[r²SCAN+rVV10] monoclinic Ca3Th2PuP6 (space group C2/m): electron effective mass = 5.50 m_0
[r²SCAN] tetragonal LuPuO4 (space group P4/mmm): electron effective mass = 1.80 m_0
[r²SCAN+U] Fr3CrF6 (space group Fm-3m): electron effective mass = 3.60 m_0
[r²SCAN+rVV10] orthorhombic AgInTeS (space group I212121): electron effective mass = 0.11 m_0
[r²SCAN+rVV10] cubic Fr2KYAt6 (space group Fm-3m): electron effective mass = 1.10 m_0
[r²SCAN+rVV10] orthorhombic Rb2AgSrCl5 (space group Cmc21): electron effective mass = 0.47 m_0
[r²SCAN+rVV10] tetragonal Cs2NpBr2Cl4 (space group I4/mmm): electron effective mass = 6.80 m_0
[r²SCAN] orthorhombic MoO(P2O7) (space group Pnma): electron effective mass = 1.30 m_0
[r²SCAN+rVV10] K3TlBr4 (space group I4/mmm): electron effective mass = 0.50 m_0
[r²SCAN] triclinic Bi14MoO24 (space group P1): electron effective mass = 1.30 m_0
[r²SCAN+rVV10] B1 rubidium chloride: electron effective mass = 0.43 m_0 [measured: electron mass 1.03 m_e (polaron mass, cyclotron resonance)]
[r²SCAN] monoclinic PbTaF7 (space group P21/m): electron effective mass = 5.30 m_0
[r²SCAN] Ga2SiSe (space group I-42d): electron effective mass = 0.24 m_0
[r²SCAN] rhombohedral Rb2LiNp3O12 (space group R-3m): electron effective mass = 40.00 m_0
[r²SCAN+rVV10] cubic CaPo (calcium polonide) (space group Fm-3m): electron effective mass = 0.36 m_0
[r²SCAN+rVV10] monoclinic Cs2PrSmSe4 (space group P2/m): electron effective mass = 0.50 m_0